First-principles data

At the DFT (PBEsol) level, AuGa8 in I4/mmm (wavelength: 633, thickness: 10) shows a minimum plasma frequency over polarization directions of 8.99 eV, a R(633 nm) of 90 %, a localized surface plasmon resonance quality factor −ε_1/ε_2 at 633 nm of 2.33, a L* value of 96, an a* of 0.00 and a CIELAB yellow-blue coordinate b* of 0.00.

At the r2SCAN meta-GGA level, TiPN₃ in C2/c shows a crystallographic density D_x of 4.08 g cm⁻³, an energy above the lowest-energy combination of other phases of 76 meV atom⁻¹ and a cohesive energy of the solid of 5.51 eV per atom.

At the r²SCAN+rVV10 level, Na₃Sn₂Bi in P4/mmm shows a width of the transparency window above the lowest plasmon of 0.00 eV, a width of the photon-energy interval showing hyperbolic behaviour of 1.26 eV, a C* of 4, a L* value of 87, an a* of 0.00 and a CIELAB yellow-blue coordinate b* of -4.

According to r2SCAN meta-GGA, Ag₃Sb₂Br₉ in P3 has a cell volume per atom of 33 Å³/atom.